Within r2SCAN molecular dynamics, the recoil ejection of O from the surface of H-terminated Si₀.₅Ge₀.₅(100)-(2×1), one H per dimer atom, with added O at 6.5 nm⁻² (single trajectory, O bonded to 2 Si atoms of the slab and 1.21 Å lower than the highest atom, given 12.02 eV of kinetic energy along the outward normal, 1.22 nm² supercell, T = 0 K) is found to have a normal kinetic energy of the O atom at 4.59 fs of 10.14 eV, a normal kinetic energy of the O atom at 9.86 fs of 6.85 eV, a normal kinetic energy of the O atom at 15.27 fs of 4.35 eV, a normal kinetic energy of the O atom at 23.46 fs of 2.51 eV, a normal kinetic energy of the O atom at 34.49 fs of 1.31 eV and a normal kinetic energy of the O atom at 50.24 fs of 0.51 eV. Within r2SCAN molecular dynamics, the recoil ejection of O from the surface of bare bixbyite In2O3(111) (single trajectory, O bonded to 4 In atoms of the slab and 1.36 Å lower than the highest atom, given 7.58 eV of kinetic energy along the outward normal, 1.78 nm² supercell, T = 0 K) is found to have a normal kinetic energy of the O atom at 64.09 fs of 0.68 eV and a normal kinetic energy of the O atom at 81.71 fs of 0.50 eV.